r2SCAN+D3(BJ)-ATM gives C₆H₆In₂F₂O₄ [P1̄] (at 2 GPa) (remark: doubtful) a hole mass (harmonic mean over directions) of 1.276 m_e.
DFT (r2SCAN) predicts that ordered AlP₀.₄As₀.₆ [I4̄m2] has a hole mass (harmonic mean over directions) of 0.336 m_e.
SCAN+rVV10 gives CO₂ [P4₂/mnm] (at 1 GPa) (remark: doubtful) a hole mass (harmonic mean over directions) of 2.452 m_e.
DFT (r2SCAN) predicts that F₅GaMg [C2/c] has a hole mass (harmonic mean over directions) of 3.476 m_e.
TPSS predicts that BrIO₈Rb₂ [I4̄m2] has a hole mass (harmonic mean over directions) of 4.014 m_e.
DFT (r2SCAN) predicts that C₄CoNaO₄ [I4̄m2] has a hole mass (harmonic mean over directions) of 3.153 m_e.
hybrid DFT (HSE06) gives Cu2MoO4 [Fd-3m] (remark: doubtful) a hole mass (harmonic mean over directions) of 2.054 m_e.
DFT (r2SCAN) predicts that Ca₃O₆Te [R3̄] has a hole mass (harmonic mean over directions) of 2.323 m_e, a shear modulus (Hill average) of 62.85 GPa, a Young's modulus (Hill average) of 159.8 GPa, an elastic constant C11 of 225.2 GPa and an elastic constant C12 of 90.05 GPa.
rVV10 predicts that C₄H₁₀NO₅Re [Pca2₁] (at 1 GPa) (remark: doubtful) has a hole mass (harmonic mean over directions) of 6.123 m_e.
LAK gives pyrochlore Ca₂O₇Ta₂ (+1% uniaxial strain along [110]) a hole mass (harmonic mean over directions) of 1.821 m_e, an energy relative to the unstrained cell of 0.964 meV/atom and a uniaxial stress, positive in tension of 2.624 GPa.
DFT (PBEsol) gives InLaS₂ [R3̄m] (+3% biaxial strain in the (0001) plane) a hole mass (harmonic mean over directions) of 0.342 m_e, an energy relative to the unstrained cell of 9.627 meV/atom and a mean in-plane stress, positive in tension of 1.919 GPa.
DFT (PBEsol) predicts that Al₅AsGaP₅ [P3m1] (-3.6% biaxial strain in the (0001) plane) has a hole mass (harmonic mean over directions) of 0.362 m_e, an energy relative to the unstrained cell of 32.86 meV/atom and a mean in-plane stress, positive in tension of -7.286 GPa.